Calculated properties

compound & system & functional & remark & interlayer binding energy (per interface) [meV/Å²] \\
\hline
a 5-layer stack of WS2 in AbA BcB CaC AbA CaC stacking & sites lettered from the bottom, anions in capitals & rev-vdW-DF2 & not checked against measurements; this method probably binds layers somewhat too strongly & 22.55 \\